The (21-30) surface of ScNbCoAl3 (space group P63mc) was studied in r2SCAN, where its WF equals 3.98 eV.
The (10-12) facet of Al<sub>3</sub>RuCo<sub>2</sub> (space group #164) (no spin) was studied in r2SCAN, where its WF equals 4.81 eV.
The (8-3-52) facet of Pt<sub>7</sub>MgLu<sub>6</sub> (space group #148) was studied in r2SCAN, where its WF equals 3.44 eV.
Within r2SCAN, the (100) facet of Ta<sub>26</sub>C<sub>27</sub> (space group #225) is found to have a WF of 3.66 eV.
Within r2SCAN, the (112) surface of Ir2HfIn (space group I4/mmm) is found to have a WF of 4.40 eV.
The (010) facet of Ag<sub>2</sub>CuTi (space group #59) was studied in r2SCAN, where its WF equals 4.32 eV.
The (221) facet of L12 Pd<sub>3</sub>Fe was studied in r2SCAN, where its WF equals 4.65 eV.
The (201) facet of RuNi<sub>4</sub>Pr (space group #65) was studied in r2SCAN, where its WF equals 3.84 eV.
The (21-30) surface of CsHf3Te3 (space group P63/m) was studied in r2SCAN+rVV10, where its WF equals 3.42 eV.
The (001) facet of Sc<sub>12</sub>Cs<sub>5</sub>O<sub>8</sub>N<sub>8</sub> (space group #10) was studied in r2SCAN+rVV10, where its WF equals 2.02 eV.
Within r2SCAN+rVV10, the (001) facet of Ta<sub>3</sub>P (space group #121) is found to have a WF of 3.63 eV.
The (101) facet of Ti<sub>5</sub>Ge<sub>4</sub> (space group #62) was studied in PBEsol, where its WF equals 4.19 eV.